We ran DFT (r2SCAN) on the Ti-Zn-Sn compound Ti₃Zn₂Sn (Cmmm, orthorhombic) and found that its mean net atomic charge of Ti from Bader analysis is 0.96 e, its mean net atomic charge of Zn from Bader analysis is -0.85 e and its mean net atomic charge of Sn from Bader analysis is -1.19 e.

We ran r2SCAN+rVV10 on AgBiO₂ (silver bismuth oxide) (P2₁/m, monoclinic) and found that its mean net atomic charge of Ag from Bader analysis is 0.53 e, its mean net atomic charge of Bi from Bader analysis is 1.82 e and its mean net atomic charge of O from Bader analysis is -1.18 e.

We ran DFT (r2SCAN) on the 193Ir Mössbauer resonance in BaIrF₆ (barium iridium fluoride) (R-3, rhombohedral) and found that its δIS (Ir, rel. to Ir metal) is -1.65 mm/s.

We ran DFT (r2SCAN) on Ta₄AlSiC₂ (P-6m2, hexagonal) and found that its spectral position of the reflectivity minimum is 440 nm and its R_min at the reflectivity dip is 41 %.

When Rb₃AcU₂Se₆ (rubidium actinium uranium selenide) (C2/m, monoclinic) is calculated with r2SCAN+rVV10, the first-neighbor distance r(U–Se) is 2.99 Å, the first-neighbor distance r(Ac–Se) is 3.11 Å and the first-neighbor distance r(Rb–Se) is 3.40 Å.

When Sc2Te (C2/m) is calculated with r2SCAN+rVV10, the first-neighbor distance r(Sc–Te) is 2.88 Å.

We ran DFT (r2SCAN) on C3H9ClOPdS (P21/c) and found that its band gap Eg neglecting spin-orbit coupling (r2SCAN) is 3.00 eV.

When AuSe₂ (gold selenide) (P2₁/m, monoclinic) is calculated with DFT (r2SCAN), the lightness in the CIE L*a*b* color space is 75, the CIELAB red-green coordinate a* is 0.00, the b* (CIELAB color) is 2 and the CIELAB chroma C* is 2.

When VSiO₃ (C2/c, monoclinic) is calculated with r2SCAN+U, the average Bader volume of V is 9.9 Å³, the average Bader volume of Si is 2.8 Å³ and the average Bader volume of O is 13.3 Å³.

When K₃NbBr₂Cl₆ (C2/m, monoclinic) is calculated with r2SCAN+rVV10, the heat of formation is -1.79 eV atom⁻¹.

We ran r2SCAN+rVV10 on RbY₂InSe₄ (rubidium yttrium indium selenide) (P-6m2, hexagonal) and found that its energy separation between the two highest valence bands is 0.78 eV.

When C₂₀H₁₀Cl₂N₂O₂ (P-1, triclinic) is calculated with hybrid DFT (HSE06), the theoretical smallest valence-to-conduction band separation at the same k-point is 2.18 eV and the theoretical band-gap energy (incl. SOC) is 2.04 eV.

When RbEuF₃ (rubidium europium fluoride) (R-3c, rhombohedral) is calculated with hybrid DFT (HSE06), the theoretical smallest valence-to-conduction band separation at the same k-point is 1.65 eV.

When SrBi₄Si₃O₁₃ (P6₃, hexagonal) is calculated with r2SCAN + SOC, the valence-band spin splitting is 13 meV, the conduction band spin-splitting energy is 140 meV and the CB spin-splitting coefficient α is 0.57 eV Å.

We ran DFT (r2SCAN) on BiInTa2O8 (P-1) and found that its CBM effective mass is 2.20 m_e.

When C12H16N4NiO4S (C2/c) is calculated with r2SCAN+rVV10, the average Bader volume of N is 13.1 Å³, the average Bader volume of H is 5.0 Å³, the average Bader volume of Ni is 9.4 Å³, the average Bader volume of C is 10.9 Å³, the average Bader volume of O is 16.2 Å³ and the average Bader volume of S is 3.4 Å³.